DFT results

Q: What does LAK on r2SCAN geometries give for an In atom (neighbours O at 2.09, 2.13, 2.18, 2.21, 2.26 and 2.34 Å; nearest metal Zn at 2.93 Å; 5.14 Å from the defect) at an O vacancy (charge +1; the missing O was bonded to 2 In and 1 Ga; nearest metals Ga at 1.3 Å, In at 1.9 Å, In at 2.7 Å, Ga at 3.3 Å and Zn at 3.6 Å) in low-density amorphous InGaZnO$_{4}$ (5.53 g/cm³) (remark: a learned potential made the glass; this form is never the stable one in HSE06)?
A: The s-orbital spin population in the atom's PAW sphere is 0.002 electrons, the atomic p spin population (PAW sphere) is 0.001 electrons and the d-projected spin population within the atomic PAW sphere is 0.001 electrons.